DFT-PBE predicts that HfZr3Pt4Ge4 (space group P-43m) has an effective mass of electrons of 1.07 m0.

vdW-DF-cx predicts that In6Se5S (space group Cm) has an effective mass of electrons of 0.09 m0.

DFT-PBE gives Al5InP4As2 (space group Cm) (remark: doubtful) an effective mass of electrons of 0.35 m0.

DFT-PBEsol gives ScTi2TaO8 (space group I-4) (remark: doubtful) an effective mass of electrons of 1.24 m0.

DFT-r2SCAN gives TlGaSe2 (space group I4/mcm) an effective mass of electrons of 0.37 m0.

DFT (LDA) predicts that CsRbTl2Bi4O8 (space group C2) (remark: doubtful: it relaxed to a cell whose proportions differ from the given one's by over 8%) has an effective mass of electrons of 0.70 m0.

DFT-PBEsol gives InGaAl4P6 (space group C222) (remark: doubtful) an effective mass of electrons of 0.36 m0.

DFT (LDA) predicts that Cs2SiCl3F3 (space group Fmm2) has an effective mass of electrons of 0.57 m0.